Calculated properties

Formula; System; Functional; Result
the second transition state in the aqueous cleavage of the Mo-O bond of MoO2(OH)-OMoO2OH (a cluster model of MoO3) by HF; "2 further explicit waters, etchant at 1 mol/L, a path on which the metal first binds the new group; at this point: Mo-O breaks and H transfer"; B3LYP-D4/C-PCM; "Mo–O distance to the leaving group 3.098 Å; imaginary frequency magnitude 110 cm-1"
reaction of Mo(OH)2F4 with H2O to form Mo(OH)3F3 and HF in the gas phase; -; ωB97X-D3(BJ); "length of the newly formed Mo–O bond in the first product 1.85 Å; Mo-O Mayer BO (bond formed, product 1) 1.16; first product's Hirshfeld charge on molybdenum 1.07 e; H-F distance (new bond, second product) 0.93 Å; Mayer's bond order for the new hydrogen-fluorine bond in the second-listed product 0.97"
the third transition state in the aqueous cleavage of the Mo-O bond of MoO2(OH)-OMoO2OH (a cluster model of MoO3) by H3PO4; "4 further explicit waters, etchant at 1 mol/L, a path on which the metal first binds the new group; at this point: Mo-O breaks"; B3LYP-D4/C-PCM; "Mo–O distance to the leaving group 3.049 Å; imaginary frequency magnitude 73 cm-1"
the gas-phase ligand exchange MoO2(acac)2 + Zn(C2H5)2 → MoO2(C2H5)(acac) + Zn(C2H5)(acac); acac: acetylacetonate; ωB97X-D3(BJ); "internuclear separation of the reacting Mo–O bond in the first reactant 2.00 Å; Mayer bond order of the reacting Mo-O bond in the first reactant 0.95; Hirshfeld charge q_Mo in reactant 1 0.93 e; r(Zn-C) for the reacting bond of reactant 2 1.96 Å; Zn–C Mayer bond order in the second reactant (reacting bond) 0.97; zinc partial charge in reactant 2 (Hirshfeld scheme) 0.48 e"